DFT results

Compound, Space group, Functional, Computed least direct gap [eV]
monoclinic Ca2Ge2As3P, #5, HSE06, 1.68